Calculated properties

formula & case & functional & remark & ε̄_d(min) − E$_{V}$ of the V d level in the conduction band, minority spin [eV] & lower edge of the minority-spin V d resonance in the conduction band relative to the valence band maximum [eV] & upper edge of the minority-spin vanadium d level in the conduction band above the valence-band maximum [eV] & occupancy of the minority-spin V d level in the conduction band [%] & V-projected weight of the minority-spin V d level within the conduction band [%] \\
\hline
hexagonal ZnO (P63mc) in which V substitutes for 1.39% of the Zn (dopant concentration 5.9×10²⁰ cm⁻³) & neutral dopants in a periodic supercell, undoped r2SCAN lattice parameters, without SOC & r2SCAN & not checked against measurements & 4.54 & 4.17 & 4.76 & 0.0 & 63 \\